formula & system & method & remark & result \\
\hline
interstitial H in a-InGaZnO₄ at a reduced density of 4.75 g/cm³ & - & HSE06 (relaxed in HSE06) & a learned potential made the glass; not checked against measurements; the RPA puts such levels lower in energy & standard deviation σ of the site-resolved (+1/-1) charge-state transition levels (hydride centers only at charge -1) 0.17 eV \\
hydroxylated α-cristobalite SiO₂(101) (single silanols, 4.9 OH/nm²) & surface O atom (bonded to Si, and to Ru of the adsorbate; 0.5 Å below the adsorbate-free surface's top heavy atom) beside the adsorbed product of the step O-Ru(C5H5)(CO)2* + H2O → O-Ru(OH)(CO)2* + CpH (earlier: RuCpEt(CO)2 binds at O-H and loses Et as C2H6), surface concentration Γ = 0.61 nm⁻² & HSE06 ΔSCF on r2SCAN+rVV10 geometries & its lab check passed, but had no case like this; the product may have lower forms & O 1s XPS peak position on a binding-energy scale zeroed at the adsorbate-free surface's vacuum level and calibrated with one measured line 536.31 eV; O 1s core-level shift with respect to the substrate line -1.64 eV \\
uncovered (0001) face of ruthenium & Ti atom (in C6H18N3Ti; bonded to 3 N, and to 3 Ru of the surface) of the adsorbed product of the step Ti(NMe2)4 → Ti(NMe2)3* + NMe2*, surface concentration Γ = 0.99 nm⁻² & r2SCAN+rVV10 & the product may have lower forms & minimum Ti–N bond length 1.92 Å; largest bonded Ti–N distance 2.04 Å; d_min(Ti_ads–Ru_surf) 2.49 Å; longest Ti–Ru bond length to the surface 2.76 Å; z coordinate relative to the highest non-hydrogen atom of the slab without adsorbate 2.2 Å \\
amorphous HfO2 with 6.7 OH per nm² & C atom (bonded to 3 H and C) of intact adsorbed butanal, coverage 0.84 per nm² & HSE06 ΔSCF on r2SCAN+rVV10 geometries & not checked against measurements; one small patch, and a learned potential made the glass; a bond of the surface opens & core-level C 1s binding-energy shift (relative to C bonded to 3 H and C in gaseous butanal) -1.12 eV \\
a shorted capacitor of polar (Pca21) Hf0.5Zr0.5O2 (001) between RuAl(110) electrodes & 8 cation planes thick, ordered alloy, CsCl-type RuAl strained to fit the film, abrupt single-domain model, polarization counted from cubic fluorite & r2SCAN+rVV10 & not checked against measurements & zero-field surface-normal polarization of the local structure at mid-thickness (cubic fluorite taken as P = 0) 54.7 μC/cm2; displacement field D in the middle of the film 54.3 μC/cm2; out-of-plane strain ε_zz in the middle of the film (vs. bulk at the same in-plane lattice constants) -0.1 %; mean out-of-plane polar shift between the cation and anion sublattices in the bulk 0.29 Å \\